{"compound": "W2TiGeSi5", "space_group": "I4mm", "system": "+1% biaxial strain in the (001) plane", "method": "PBE", "density of states within about 0.2 eV of the Fermi level [states/eV per atom]": 0.242}
{"compound": "HfSnS2Te2", "system": "sheet, +3% uniaxial strain in its plane, at right angles to a shortest lattice vector", "method": "PBEsol", "lattice constant a [Å]": 3.695, "lattice constant b [Å]": 6.999, "mean distance to the nearest neighbour [Å]": 2.643, "height between the outermost atoms [Å]": 3.237, "shortest distance from Te to its first shell of neighbours [Å]": 2.909, "longest distance from Te to its first shell of neighbours [Å]": 2.981}